Simulation summary

According to rev-vdW-DF2 on r2SCAN+rVV10 geometries, the reaction Si-O + H2 → Si-H + H-O of one molecule with one Si-O bond in normal-density SiO2 continuous random network generated by bond switching (at one 1.62 Å bond picked for a low transition state, with the attacked Si bonded to 4 O, and the leaving O to 2 Si at an angle of 122° to the bond) (remark: barely checked against measurements; the glass is a bond-switching model; probably about 0.2 eV too low, to judge by coupled cluster on molecules; the attacked bond doesn't fully break) has a relative TS energy ΔETS (w.r.t. the gas-phase reactant and guest-free glass) of 1.83 eV and a barrier to reaction from the molecule's energetically most favourable state beside the bond of 1.93 eV.